Calculated properties

formula, symmetry, system, theory, remark, Seebeck coefficient at 300 K (doping 1e+18 per cm³) [μV/K], Seebeck coefficient at 300 K (doping 1e+19 per cm³) [μV/K], Seebeck coefficient at 300 K (doping 1e+20 per cm³) [μV/K], Seebeck coefficient at 300 K (doping 1e+21 per cm³) [μV/K]
tin(IV) selenite, P2₁/c, holes in the valence band, HSE06+SOC, -, 644, 446, 250, 77
Ag₂Te₄O₁₁, P1̄, electron carriers, r2SCAN+SOC, -, -510, -315, -151, -65
ordered Cd₀.₇₅Zn₀.₂₅O, Pmn2₁, holes in the valence band, r2SCAN+SOC, "The undoped crystal's own electrons and holes change the coefficient by 10 μV/K or more up to 10¹⁸ per cm³ at 300 K, up to 10¹⁹ at 600 K and up to 10²⁰ at 900 K, and the second set's often at heavier doping and lower temperature too. Those values, of which some even have their sign reversed, hang on the gap, and on giving electrons and holes the same relaxation time. r2SCAN usually makes a gap too narrow. HSE06 gives these bands a gap of 1.29 eV", 561, 416, 234, 92
gold oxide AuO, C2/c, electron carriers, r2SCAN+SOC, "The undoped crystal's own electrons and holes change the coefficient by 10 μV/K or more up to 10²¹ per cm³ at 300 K, up to 10²¹ at 600 K and up to 10²¹ at 900 K, and the second set's often at heavier doping and lower temperature too. Those values hang on the overlap, and on giving electrons and holes the same relaxation time. r2SCAN can close a real gap. HSE06 gives these bands a gap of 0.08 eV", -4, -4, -8, -33
Sr2Sc2O5, C2/m, electrons, r2SCAN+SOC, -, -545, -348, -163, -54
selenium dioxide, P2₁2₁2₁, electron carriers, HSE06+SOC, -, -660, -463, -272, -113
SrMg₅Bi₄ intermetallic, P3̄m1, electron carriers, r2SCAN+SOC, "The undoped crystal's own electrons and holes change the coefficient by 10 μV/K or more up to 10¹⁹ per cm³ at 300 K, up to 10²⁰ at 600 K and up to 10²⁰ at 900 K, and the second set's often at heavier doping and lower temperature too. Those values hang on the gap, and on giving electrons and holes the same relaxation time. r2SCAN usually makes a gap too narrow. HSE06 gives these bands no gap", -114, -261, -132, -19
ordered CaSe₀.₂S₀.₈, C2/m, electron carriers, r2SCAN+SOC, -, -502, -306, -129, -35